When a Ga atom (neighbours O at 1.80, 1.87, 1.88 and 1.88 Å; nearest metal Ga at 2.87 Å; 2.11 Å from the defect) at an O vacancy (charge +2; the missing O was bonded to 2 Ga and 2 Zn; nearest metals Ga at 2.1 Å, Zn at 2.2 Å, Ga at 2.4 Å, Ga at 3.5 Å and Zn at 3.5 Å) in amorphous Ga-Zn oxide (Ga:Zn = 2:1) is calculated with HSE06 on r2SCAN geometries (remark: such values missed their lab check; a learned potential made the glass; includes a lasting rearrangement of the glass), the quadrupole coupling C_Q of ⁷¹Ga is 29.8 MHz and the field-gradient asymmetry η is 0.81.
When a Zn-on-Al substitution complexed with an interstitial H atom in α-Al2O3 (charge -1, spin 1/2, about C3 symmetry, nucleus: O with 3 Al at 1.81 to 1.91 Å and 1 Zn at 1.99 Å, 2.11 Å from the atom with the most spin, mean of 3 alike) is calculated with r2SCAN on HSE06 geometries (remark: this charge is never the stable one), the quadrupole coupling eQVzz/h of ¹⁷O is 1.99 MHz and the net spin on the atom (in its Voronoi cell) is 0.058 electrons.
When the reaction F* + H* → HF(g) (recombinative desorption) at an adatom and the nearest rest atom (Ge-F and Ge-H) on otherwise clean Ge(111)-2×2 with adatoms (in-plane supercell area 1.66 nm²) is calculated with transition-state theory on RPBE//r2SCAN+rVV10 (remark: r2SCAN+rVV10 missed its lab check on barriers), the log10 of the rate constant of crossing the barrier in s⁻¹ (300 °C) is 2.5, the log10 of the rate constant of crossing the barrier in s⁻¹ (400 °C) is 4.1 and the log10 of the rate constant of crossing the barrier in s⁻¹ (500 °C) is 5.3.
We ran rev-vdW-DF2 on *CH3C(CH2)N decomposition to *CH3CN + *CH2 over the Si-terminated (111) facet of CoSi2 already covered by 2.7 Co adatoms per nm² (slab cell with a surface area of 1.12 nm²) (remark: this method missed its lab check on clean surfaces' barriers) and found that its activation barrier from the adsorbed reactant is 1.35 eV, its reverse activation barrier from the separately adsorbed products is 0.77 eV and its energy of the transition state less that on the clean surface, both relative to the gas is -0.07 eV.